| compound | system | theory | remark | result |
|---|---|---|---|---|
| β-Si3N4(0001) with 6.0 NH2 and 6.0 NH per nm² | band of the symmetric Si-N stretch of NH bonded to two Si (mixed with the rock of CH3 bonded to Si; symmetric Si-C stretch of CH3 bonded to Si; one mode per cell) at the reacting site after the step N-H* + SiMe3Cl → N-SiMe2Cl* + CH4, 1.5 nm² cell | rev-vdW-DF2 | the product may have lower forms | mean length of the stretching bonds 1.725 Å |
| SiO₂(101) (α-cristobalite, 4.9 single silanols/nm²) | band of the Si-O stretch of O bonded to Si and W (mixed with the W-O stretch of O bonded to Si and W; one mode per cell) at the reacting site after the step O-SiMe3* + WF6 → O-WF5* + SiMe3F (earlier: SiMe3(NMe2) binds at O-H and loses NMe2 as HNMe2), A_cell = 1.6 nm² | PBEsol | the product may have lower forms | mean length of the stretching bonds 1.669 Å |
| Si(100)-(2×1), with one H on each dimer atom | band of the C-O stretch of O bonded to C and Ir (mixed with the C-C stretch of CH bonded to two C; the higher in wavenumber of 2 such; 2 modes per cell) at the reacting site after the step Si-H* + Ir(acac)3 → Si-Ir(acac)2* + Hacac, 1.2 nm² cell | r2SCAN+rVV10 | the product may have lower forms | mean length of the stretching bonds 1.281 Å; Cartesian force constant between the bond's two atoms (along the bond) 40.3 eV/Å²; share of the named motion in the band 59 % |
| hydroxylated m-HfO₂(-111) surface (OH coverage: 2.3 nm⁻² terminal, 2.3 nm⁻² bridging) | band of the O-H stretch of hydrogen-bonded OH bonded to Hf and In (one mode per cell) at the reacting site after the step O-H* + InMe3 → O-InMe2* + CH4, A_cell = 1.3 nm² | r2SCAN+rVV10 | the product may have lower forms | mean length of the stretching bonds 0.966 Å; hydrogen-bond length from H to O 2.16 Å |